formula & symmetry & theory & remark & highest-frequency Γ mode without LO–TO splitting [cm⁻¹] \\
\hline
CuAl$_2$AsTe$_2$ & I$\bar{4}$m2 & LDA+U & without LO-TO splitting & 370 \\